DFT results

DFT (r2SCAN) gives cubic Nb6Ir7Al16 [Fm-3m] a theoretical band gap with spin-orbit coupling of 0.00 eV. DFT (r2SCAN) gives tetragonal ScPt2Ag [P4/mmm] a theoretical band gap with spin-orbit coupling of 0.00 eV.